Calculated properties

CaScAu4Al2 (R-3m, No. 166), tin on the aluminum site (Sn_{Al}), 1-in-8 replacement by DFT-HSE06 => DOS within ~0.4 eV of EF 0.322 states/eV per atom